{"compound": "Rh_i in amorphous Hf2Si2O5N2", "system": "charge +3, mean over cells' lowest sites", "method": "r²SCAN", "remark": "a learned potential made the glass; charge or spin leaves the guest in some cells", "net atomic charge of Rh from Bader analysis [e]": 0.80, "total magnetisation [Bohr magnetons]": 1}
{"compound": "SiH3N(C(CH3)(NCH(CH3)2))(CH(CH3)2)* → SiH2N(C(CH3)(NCH(CH3)2))(CH(CH3)2)* + H* on Cu(111)", "method": "harmonic transition-state theory on rev-vdW-DF2", "remark": "this method missed its lab check on barriers", "log10 of the reverse reaction rate per site in s⁻¹ at unit coverages and 300 °C": 7.8, "log10 of the reactive uptake coefficient per gas-surface collision at T = 300 °C": 0.0}
{"compound": "amorphous InGaO_x (In/Ga = 3/1)", "system": "O atom (bonded to 3 In and 1 Ga; 2.37 Å from the defect) at interstitial H (charge +1; as a hydroxyl; nearest metals In at 2.4 Å, In at 2.6 Å, Ga at 2.8 Å, In at 2.8 Å and In at 3.0 Å)", "method": "HSE06 on r²SCAN geometries", "remark": "such values missed their lab check; a learned potential made the glass; includes a lasting rearrangement of the glass", "oxygen-17 quadrupolar coupling C_Q [MHz]": 3.20}
{"compound": "a 5-atom Mg cluster on bare C54-TiSi2(001)", "system": "lowest form found, unreacted with the surface", "method": "PBEsol", "remark": "the same calculation in r2SCAN+rVV10 missed its lab check; rests on an intact structure that is metastable against reacting with the surface; the thin slab distorts; the surface is metastable, as it has a lower form", "Eb/n relative to isolated adatoms (positive = attractive) [eV]": 0.48, "energy to remove one atom from the cluster as an isolated adatom [eV]": 0.59, "formation energy per atom relative to the bulk metal [eV]": 0.06, "average binding energy per atom of the supported cluster, free-atom reference (positive = bound) [eV]": 1.65, "splitting energy into 3-atom + 2-atom adsorbed clusters [eV]": 0.69}
{"compound": "c-elemental silicon", "system": "Ga at a substitutional site neighboring interstitial Cr, charge 0, spin 5/2, about C3v symmetry, nucleus: Si with 4 Si at 2.36 Å, 4.53 Å from the atom with the most spin, mean of 3 alike", "method": "HSE06", "N↑ − N↓ in the atom's Voronoi cell [electrons]": 0.008, "Ns↑ − Ns↓ in the atom's PAW sphere [electrons]": 0.001, "integrated d spin density inside the atomic PAW sphere [electrons]": 0.001}
{"compound": "MoOCl4 adsorbed on Mo(321) with an Cl precoverage of 7.2 nm⁻²", "system": "1.11 nm² cell", "method": "rev-vdW-DF2", "remark": "an adsorbed state may be short-lived; it may split as it lands", "q_ads (Bader) [e]": -1.90, "work function change upon adsorption, ΔΦ [eV]": 0.38, "highest harmonic vibrational frequency of the adsorbate [cm⁻¹]": 636}
{"compound": "amorphous GaZnO_x (Ga/Zn = 1/5)", "system": "O atom (neighbours Ga at 1.81 Å (which has 4 O), Zn at 1.95 Å (4 O), Zn at 1.95 Å (4 O); 3.22 Å from the defect) at an O vacancy (charge 0; the missing O was bonded to 1 Ga and 3 Zn; nearest metals Zn at 1.4 Å, Zn at 1.8 Å, Zn at 1.9 Å, Ga at 3.0 Å and Zn at 3.4 Å)", "method": "LAK with a full core hole on r²SCAN geometries", "remark": "such values missed their lab check; a learned potential made the glass; includes a lasting rearrangement of the glass", "E_onset(with defect) − E_onset(without defect) for the same atom's O K-edge absorption [eV]": -0.42, "ΔE_centroid (O K-edge XAS, relative to the same atom without the defect) [eV]": -0.08}
{"compound": "amorphous phase of In-Ga-Zn-O with 1:4:1 cation stoichiometry", "system": "O atom (bonded to 2 In and 2 Ga; 3.71 Å from the defect) at interstitial H (charge -1; as H on metal; nearest metals In at 1.8 Å, In at 3.0 Å, Ga at 3.1 Å, Ga at 3.2 Å and Ga at 3.2 Å)", "method": "r²SCAN", "remark": "not checked against measurements; a learned potential made the glass; usually not the lowest form at this charge; includes a lasting rearrangement of the glass; without the cell's charged background, about 0.2 eV higher per unit of positive charge; with the core hole its sign may differ", "initial-state O 1s core-level binding energy shift relative to the O average in the defect-free film [eV]": 0.37, "defect-induced initial-state shift in the O 1s binding energy of the same atom [eV]": 0.07}